Computed values

## intermetallic Ba12Pt5Au [#12]
r²SCAN+rVV10 results
average Bader volume of Ba: 45.6 Å³
average Bader volume of Pt: 43.7 Å³
average Bader volume of Au: 46.4 Å³

## titanium platinum bismuth antimonide Ti3Pt4Bi2Sb2 [#121]
DFT (r2SCAN) results
average Bader volume of Ti: 11.0 Å³
average Bader volume of Pt: 26.4 Å³
average Bader volume of Bi: 28.4 Å³
average Bader volume of Sb: 24.0 Å³

## sodium thulium yttrium oxide Na3Tm2YO6 [#12]
DFT (r2SCAN) results
average Bader volume of Na: 8.4 Å³
average Bader volume of Tm: 12.3 Å³
average Bader volume of Y: 12.4 Å³
average Bader volume of O: 16.4 Å³

## tantalum ruthenium carbide Ta2Ru6C [#225]
DFT (r2SCAN) results
average Bader volume of Ta: 12.7 Å³
average Bader volume of Ru: 15.0 Å³
average Bader volume of C: 6.7 Å³

## barium copper aluminum phosphide BaCuAlP2 [#67]
DFT (r2SCAN) results
average Bader volume of Ba: 27.4 Å³
average Bader volume of Cu: 16.7 Å³
average Bader volume of Al: 6.1 Å³
average Bader volume of P: 30.9 Å³

## lithium copper antimonide Li2CuSb [#216]
DFT (r2SCAN) results
average Bader volume of Li: 3.6 Å³
average Bader volume of Cu: 18.7 Å³
average Bader volume of Sb: 36.5 Å³

## copper platinum telluride CuPtTe4 [#10]
r²SCAN+rVV10 results
average Bader volume of Cu: 13.5 Å³
average Bader volume of Pt: 20.3 Å³
average Bader volume of Te: 30.4 Å³

## potassium iridium chloride K3IrCl6 [#14]
r²SCAN+rVV10 results
average Bader volume of K: 20.8 Å³
average Bader volume of Ir: 14.9 Å³
average Bader volume of Cl: 29.7 Å³

## LaPdPt [Cmcm]
DFT (r2SCAN) results
average Bader volume of La: 20.3 Å³
average Bader volume of Pd: 19.9 Å³
average Bader volume of Pt: 22.9 Å³

## intermetallic SrCo2Zn9 [#141]
DFT (r2SCAN) results
average Bader volume of Sr: 18.2 Å³
average Bader volume of Co: 14.3 Å³
average Bader volume of Zn: 15.3 Å³

## lanthanum yttrium sulfide La5YS6 [#12]
DFT (r2SCAN) results
average Bader volume of La: 22.7 Å³
average Bader volume of Y: 15.8 Å³
average Bader volume of S: 28.0 Å³

## Hf8MnCo2 [C2/m]
DFT (r2SCAN) results
average Bader volume of Hf: 17.6 Å³
average Bader volume of Mn: 23.1 Å³
average Bader volume of Co: 20.9 Å³

## intermetallic Sr2AuIn3 [#69]
DFT (r2SCAN) results
average Bader volume of Sr: 20.3 Å³
average Bader volume of Au: 34.0 Å³
average Bader volume of In: 32.4 Å³

## Na3H2Cl [#164]
DFT (r2SCAN) results
average Bader volume of Na: 9.9 Å³
average Bader volume of H: 20.3 Å³
average Bader volume of Cl: 31.6 Å³

## Y3ReB7 [Cmcm]
DFT (r2SCAN) results
average Bader volume of Y: 13.7 Å³
average Bader volume of Re: 15.1 Å³
average Bader volume of B: 10.7 Å³

## intermetallic FeRh6Pd [#123]
DFT (r2SCAN) results
average Bader volume of Fe: 9.8 Å³
average Bader volume of Rh: 14.4 Å³
average Bader volume of Pd: 13.9 Å³

## YScTeSe [#160]
DFT (r2SCAN) results
average Bader volume of Y: 16.1 Å³
average Bader volume of Sc: 13.5 Å³
average Bader volume of Te: 38.0 Å³
average Bader volume of Se: 31.2 Å³

## lanthanum rhodium germanide La3Rh4Ge2 [#12]
DFT (r2SCAN) results
average Bader volume of La: 22.1 Å³
average Bader volume of Rh: 22.9 Å³
average Bader volume of Ge: 18.6 Å³

## Y2CuSi3 [P6/mmm]
DFT (r2SCAN) results
average Bader volume of Y: 15.7 Å³
average Bader volume of Cu: 18.0 Å³
average Bader volume of Si: 20.9 Å³

## C17H13N3O2S [P-1]
r²SCAN+rVV10 results
average Bader volume of C: 9.7 Å³
average Bader volume of H: 5.7 Å³
average Bader volume of O: 18.7 Å³
average Bader volume of N: 15.5 Å³
average Bader volume of S: 26.1 Å³

## intermetallic Sc2Pd2Ga [#15]
DFT (r2SCAN) results
average Bader volume of Sc: 11.6 Å³
average Bader volume of Pd: 22.8 Å³
average Bader volume of Ga: 20.3 Å³

## francium potassium bromide FrK5Br6 [#12]
r²SCAN+rVV10 results
average Bader volume of Fr: 43.5 Å³
average Bader volume of K: 22.6 Å³
average Bader volume of Br: 48.5 Å³

## zirconium chromium germanide ZrCr3Ge2 [#194]
DFT (r2SCAN) results
average Bader volume of Zr: 15.4 Å³
average Bader volume of Cr: 12.5 Å³
average Bader volume of Ge: 20.5 Å³

## intermetallic MnFeNi4 [#12]
DFT (r2SCAN) results
average Bader volume of Mn: 10.4 Å³
average Bader volume of Fe: 10.5 Å³
average Bader volume of Ni: 11.7 Å³

## barium ytterbium molybdenum oxide BaYb2Mo4O16 [#15]
DFT (r2SCAN) results
average Bader volume of Ba: 24.6 Å³
average Bader volume of Yb: 11.9 Å³
average Bader volume of Mo: 9.6 Å³
average Bader volume of O: 14.1 Å³

## intermetallic LaPdAuSn2 [#11]
DFT (r2SCAN) results
average Bader volume of La: 24.0 Å³
average Bader volume of Pd: 21.8 Å³
average Bader volume of Au: 27.4 Å³
average Bader volume of Sn: 22.7 Å³

## HfPt9Ga2 [P4/mmm]
DFT (r2SCAN) results
average Bader volume of Hf: 11.1 Å³
average Bader volume of Pt: 16.9 Å³
average Bader volume of Ga: 10.5 Å³

## C14H16N2O4 [#7]
r²SCAN+rVV10 results
average Bader volume of C: 9.5 Å³
average Bader volume of H: 5.5 Å³
average Bader volume of O: 17.5 Å³
average Bader volume of N: 14.9 Å³

## intermetallic Mg2RhZn6 [#136]
DFT (r2SCAN) results
average Bader volume of Mg: 5.5 Å³
average Bader volume of Rh: 22.0 Å³
average Bader volume of Zn: 16.6 Å³

## C18H17FO2S [#2]
r²SCAN+rVV10 results
average Bader volume of C: 10.3 Å³
average Bader volume of H: 6.5 Å³
average Bader volume of O: 15.7 Å³
average Bader volume of S: 15.2 Å³
average Bader volume of F: 16.7 Å³

## titanium gallium antimonide Ti5Ga2Sb2 [#64]
DFT (r2SCAN) results
average Bader volume of Ti: 12.0 Å³
average Bader volume of Ga: 21.5 Å³
average Bader volume of Sb: 30.4 Å³

## rubidium potassium palladium fluoride Rb4KPd3F12 [#229]
DFT (r2SCAN) results
average Bader volume of Rb: 25.4 Å³
average Bader volume of K: 15.8 Å³
average Bader volume of Pd: 13.6 Å³
average Bader volume of F: 14.8 Å³